DFT results

* FeRh2Al8, (001)-oriented film, about 11 Å thick (on the ordered crystal's own axes), with Si for the outermost Al: DFT-HSE06 electronic density of states near the Fermi level (within about 0.2 eV) 0.162 states/eV per atom, spin polarisation in the vicinity of the Fermi level 43.82 %, largest atomic spin magnetic moment 2.658 μB
* tetragonal Ti2FePdSb2 (space group I-42d, #122): DFT-HSE06 volume per atom 17.8 Å3/atom
* monoclinic NiWO4 (space group P2_1/c, #14), (001)-oriented surface, 7.5 Å film: DFT-PBEsol largest atomic spin magnetic moment 1.515 μB
* Nb8Au (space group I4/mmm), (100) surface, 19.3 Å film: SOGGA (remark: doubtful: it includes the strain energy of another functional's geometry) surface energy per unit area 3.19 J m⁻²
* hexagonal HfMoAs (space group P-62m, #189): DFT-HSE06 theoretical bandgap energy 0.00 eV
* hexagonal Co2Al5 (space group P6_3/mmc, #194), Ni dopant on a Co site (6-fold site), 1 in 8: DFT (LDA) (remark: doubtful: it includes the strain energy of another functional's geometry) substitutional energy 0.12 eV
* tetragonal MoPd8 (space group I4/mmm, #139): MACE-MPA-0 (machine-learned potential) heat of formation -0.09 eV/atom
* orthorhombic Al5NP3As (space group Imm2, #44), (100)-oriented surface, 3.8 Å film: DFT-HSE06 (remark: doubtful: it includes the strain energy of another functional's geometry) surface energy per unit area 0.74 J m⁻²
* rhombohedral La4AuAg2In (space group R-3m, #166), Tl dopant on an In site, 1 in 4: DFT-r2SCAN lattice parameter a 5.432 angstrom, c-axis length 26.55 angstrom, mean dopant–neighbour distance over the 14 closest atoms 3.549 angstrom, per-atom volume change ΔV/V0 0.073 %
* monoclinic Ga3Al2P5 (space group C2, #5): DFT-PBEsol volume per atom 20.3 Å3/atom
* hexagonal FePt2 (space group P-62m, #189): DFT-r2SCAN volume per atom 14.4 Å3/atom
* tetragonal MnAl4 (space group I4/m, #87), (110)-oriented surface, 4.4 Å film: DFT-PBEsol electronic density of states near the Fermi level (within about 0.2 eV) 0.501 states/eV per atom, spin polarisation in the vicinity of the Fermi level -11.68 %, largest atomic spin magnetic moment 2.232 μB
* tetragonal Zr4NO (space group I4_1md, #109), (110)-oriented surface, 5.4 Å film: DFT-r2SCAN electronic density of states near the Fermi level (within about 0.2 eV) 1.240 states/eV per atom
* RbRuF6, (11-20)-oriented film, about 8 Å thick: DFT-r2SCAN E_vac − E_VBM 8.52 eV
* orthorhombic La3In2 (space group Immm, #71): PET-OMat-S (machine-learned potential) heat of formation -0.43 eV/atom
* L11 PdAg, In dopant on a Pd site, 1 in 16: DFT-HSE06 (remark: doubtful) substitutional energy -1.31 eV
* MnNiSn (space group F-43m), Al substituting for Ni, 1 in 8: DFT-HSE06 spin polarisation in the vicinity of the Fermi level -13.11 %, net μ_spin per cell 32 μB, largest atomic spin magnetic moment 4.149 μB
* orthorhombic Nb3MoCN2 (space group Immm, #71), (010)-oriented surface, 10.9 Å film: DFT-HSE06 electronic density of states near the Fermi level (within about 0.2 eV) 0.326 states/eV per atom
* tetragonal Sc5CoAg4 (space group P4/mmm, #123), (110)-oriented surface, 4.6 Å film: DFT-HSE06 theoretical bandgap energy 0.00 eV
* orthorhombic Mg2PtPd3 (space group Cmmm, #65), (100)-oriented surface, 6.0 Å film: optB88-vdW electronic density of states near the Fermi level (within about 0.2 eV) 0.685 states/eV per atom
* rhombohedral TlAgMnSnBr6 (space group R3, #146): PET-OMat-S (machine-learned potential) heat of formation -0.82 eV/atom
* tetragonal CrB (space group I4_1/amd, #141), (100)-oriented surface, 4.3 Å film: DFT-r2SCAN (remark: doubtful) theoretical bandgap energy 0.00 eV [measured: bulk CrB (orthorhombic, Bf type, Cmcm): band gap 0 eV (metallic, no gap)]
* SiSe2 (space group P-4m2), sheet, 3 layers: r2SCAN+D3(BJ) cleavage energy Ecl 0.30 J m⁻²
* rhombohedral SnSb2Te4 (space group R-3m, #166), Pt dopant on a Sb site, 1 in 8: rVV10 substitutional energy 0.53 eV
* orthorhombic Cd3ZnS2Te2 (space group Pmm2, #25), I dopant on a Te site (next to 2 Cd and 2 Zn), 1 in 8: r2SCAN+D4+SOC (remark: doubtful: it includes the strain energy of another functional's geometry) substitutional energy 0.91 eV
* alpha-As2Te3 (space group C2/m), W substituting for As (6-fold site), 1 in 12: DFT (LDA) (remark: doubtful: the moment doesn't fit the electron count, so bands are partly filled on this k-mesh) net μ_spin per cell 2.558 μB, largest atomic spin magnetic moment 1.869 μB
* rhombohedral HfTiV2N4 (space group R3m, #160), (11-20)-oriented surface, 4.5 Å film: PBEsol+DMFT largest paramagnetic-state d-shell local moment at long times 0.345 μB, instantaneous d-shell moment (maximum over sites) 1.779 μB, QP mass enhancement 1.259
* tetragonal CsIn3 (space group I-4m2, #119): PET-MAD-S 1.6 (machine-learned potential) heat of formation -0.28 eV/atom
* tetragonal RaPo3 (space group P4/mbm, #127): PET-MAD-S 1.6 (machine-learned potential) incompressibility 29 GPa
* NbNi7 (space group P-6m2), neutral Nb-on-Ni antisite (site 3 of 3), 24-atom cell: WC (remark: doubtful: the average over energy may be far from the value at the Fermi level itself, and can even change the other way) electronic density of states near the Fermi level (within about 0.4 eV) 1.077 states/eV per atom
* monoclinic IrRhP4 (space group Pc, #7): evGW0@r2SCAN theoretical bandgap energy 1.17 eV
* V5MoMn4 (space group P4/mmm), (101) surface, 5.6 Å film: DFT-HSE06 vacuum work function 4.01 eV